Q: What does AM05 give for TlMnLaMoO6 (F-43m)?
A: The net magnetic moment μ is 0.4 μB/atom.

Q: What does DFT-PBEsol give for SrCaMg4Sb4 (P2/m)?
A: The average electron effective mass is 0.29 m_e.

Q: What does DFT-PBEsol give for C54 titanium disilicide (Fddd) (-1% biaxial strain in the (001) plane)?
A: The density of states N(E) averaged over approximately E_F ± 0.2 eV is 0.371 states/eV per atom.

Task: estimate the PET-OMAD-S (machine-learned potential) result for a two-dimensional (2D) nanosheet of Bi4SeTe5 (+1% uniaxial strain along a shortest lattice vector).
Answer: elastic strain energy 0.396 meV/atom and σ_2D (uniaxial, tensile positive) 0.394 N/m

Q: What does DFT-PBEsol give for Pb5HgSe5Te (P3m1)?
A: The ρ_calc is 6.993 g/cm3, the average nearest-neighbor distance is 2.919 Å, the cell parameter a is 5.162 Å, the unit cell dimension c is 18.10 Å and the average distance from the Pb site to its 4 nearest neighbors is 2.981 Å.

Task: estimate the SevenNet-0 (machine-learned potential) result for CsTlSnF6 (P3m1).
Answer: ΔH_f -2.5 eV/atom

Q: What does DFT-PBEsol give for Sr2TiRuO6 (P4/mmm)?
A: The density of states N(E) averaged over approximately E_F ± 0.2 eV is 0.355 states/eV per atom.

Task: estimate the SevenNet-l3i5+D3(BJ) (machine-learned potential) result for Sr6GaN5 (P63/mcm) (+3% biaxial strain in the (0001) plane).
Answer: elastic strain energy 15.62 meV/atom and average in-plane stress (tensile positive) 3.900 GPa

Task: estimate the WC result for C15 ScIr2 (Fd-3m).
Answer: density of states N(E) averaged over approximately E_F ± 0.2 eV 0.646 states/eV per atom

Task: estimate the DFT-PBEsol result for SnSi2Ge3 (I-4m2) (+3% biaxial strain in the (001) plane).
Answer: theoretical electronic band gap 0.0 eV

Q: What does SevenNet-l3i5 (machine-learned potential) give for ScGaSnO5 (P2/m) (remark: without LO-TO splitting)?
A: The maximum zone-center phonon frequency (no LO-TO splitting) is 719 cm^-1.

Task: estimate the DFT-PBEsol result for NiGa2SnO6 (P-6m2).
Answer: ΔH_f -1.3 eV/atom

Q: What does PET-OMat-S (machine-learned potential) give for LiSbSe2 (Pmmn)?
A: The V/N is 24 Å³ per atom.

Q: What does DFT (LDA) give for Co2GeSi (Pmn21)?
A: The net magnetic moment μ is 0.0 μB/atom.

Q: What does AM05 give for SnBi2Te4 (I-4m2)?
A: The V/N is 34 Å³ per atom.

Q: What does DFT-r2SCAN give for SrAlGeH (P3m1)?
A: The V/N is 20 Å³ per atom.

Q: What does rev-vdW-DF2 give for B2NAs (P-3m1)?
A: The V/N is 10 Å³ per atom.

Q: What does DFT-PBEsol give for Fe2RhCo (Fm-3m)?
A: The ΔH_f is 0.0 eV/atom.

Q: What does DFT-PBE give for rutile (titania) (at 5 GPa)?
A: The ΔV/V_0 is -2.296 %.

Q: What does DFT-r2SCAN give for PtInAl (F-43m) (+2.4% biaxial strain in the (001) plane)?
A: The density of states N(E) averaged over approximately E_F ± 0.2 eV is 0.373 states/eV per atom, the average band velocity magnitude at E_F is 11.04 10⁵ m/s, the elastic strain energy is 9.390 meV/atom and the average in-plane stress (tensile positive) is 3.363 GPa.

Q: What does DFT-PBEsol give for CrSi2-type vanadium digermanide?
A: The ρ_calc is 7.635 g/cm3, the average nearest-neighbor distance is 2.577 Å, the cell parameter a is 4.752 Å, the unit cell dimension c is 6.546 Å and the average distance from the Ge site to its 10 nearest neighbors is 2.677 Å.
In the lab, it shows a = 4.806, c = 6.634 Å (C40 (CrSi2 type), metastable, synthesized at high pressure, X-ray powder diffraction).

Q: What does DFT-r2SCAN give for CdSbS2Br (C2/m) (-3% uniaxial strain along [100])?
A: The elastic strain energy is 3.110 meV/atom and the uniaxial stress (+ tensile, − compressive) is -1.320 GPa.

Q: What does PBE+D3(BJ) give for LaIBr (P-3m1) (P-3m1 order with 25% unlike pairs) (remark: doubtful)?
A: The density of states N(E) averaged over approximately E_F ± 0.4 eV is 0.876 states/eV per atom.

Q: What does DFT-PBE give for Dy3NiCrSe7 (P63)?
A: The V/N is 23 Å³ per atom.